First-principles data

crystal	symmetry	case	theory	remark	maximum zone-center phonon frequency (no LO-TO splitting) [cm⁻¹]
TiPdCu	I4mm	-	PET-MAD-S 1.6 (machine-learned potential)	without LO-TO splitting	240
trigonal Sn2S2SeTe	P3m1, No. 156	under uniaxial strain of +0.5% in the [1-100] direction	rVV10	without LO-TO splitting	282